Simulation summary

HSE06 hybrid DFT run on PtAu₄ (I4/m) finished: density of states N(E) averaged over approximately E_F ± 0.2 eV = 0.256 states/eV per atom